r²SCAN run on Ir5CoAl4, (110) film, about 8 Å thick, with Ni for the outermost Co finished: magnetic moment = 0.22 μB/atom
MACE-MPA-0 (machine-learned potential) run on Sc4SiPS2 [I-4m2], (100) surface, 10.5 Å film finished: surface energy = 0.73 J/m2
PBEsol run on NbCu2Zn3 [No. 123], (110) facet, 6.0 Å film finished: surface energy = 1.80 J/m2
MACE-MPA-0 (machine-learned potential) run on HfZrAu2 [No. 99], O_i^{×}, 32-atom cell, from the pure elements finished: formation energy = -4.45 eV
PBEsol run on RbCo3O6 [No. 12], (010) facet, 12.6 Å film finished: surface energy = 1.18 J/m2
PBEsol run on AgCuAu2Sn2 [Cmme] finished: volume = 18.8 Å³/atom
HSE06 run on KLi2AsBr6 [No. 148] finished: calculated band gap = 3.99 eV
BEEF-vdW run on Pd3Cu [No. 194], (0001) facet, 4.4 Å film finished: work function = 5.31 eV
HSE06 run on Sr2Pd3ZnAl4 [No. 115] finished: density of states within about 0.4 eV of the Fermi level = 0.456 states/eV per atom
TASK run on Pd2Ni2GeSi [No. 99] finished: density of states within about 0.4 eV of the Fermi level = 0.179 states/eV per atom
r²SCAN run on RbCdIrCl6 [No. 149], (11-20) facet, 13.0 Å film finished: ionization potential = 6.48 eV
PBEsol run on Cd2Mn3O8 [No. 12], (110) facet, 15.1 Å film (remark: not the ground state) finished: surface energy = 1.09 J/m2
PBEsol run on Co3Zn [No. 123], (110) facet, 5.3 Å film (remark: doubtful) finished: spin polarisation near the Fermi level = -74.41 %
LDA run on SrCaMgP2, (110) film, about 8 Å thick (on the ordered crystal's own axes) finished: electron affinity = 2.43 eV
PET-MAD-S 1.6 (machine-learned potential) run on Ta5NbCd4 [No. 65] finished: volume = 19.1 Å³/atom
mBEEF run on ScIrGa2, (110) film, about 8 Å thick (on the ordered crystal's own axes), with Y for the outermost Sc finished: density of states within about 0.2 eV of the Fermi level = 0.557 states/eV per atom